rhombohedral O12V6W (R-3), O_i[0] center, 38-atom supercell, referenced to the pure elements; r2SCAN+D3(BJ)-ATM; E_f -2.46 eV
hexagonal AlNV2 (P63/mmc), Vac_V[0] center, 32-atom supercell, referenced to the pure elements; GGA-PBEsol; E_f 1.98 eV
trigonal ClCrS (P3m1), isolated sheet, 3L; HSE; highest spin magnetic moment among all atomic sites 3.018 μB
tetragonal CuGa3La (I4mm), (100) facet, thickness t = 6.4 Å; GGA-PBEsol (remark: doubtful); DOS within ~0.2 eV of E_F 0.524 states/eV per atom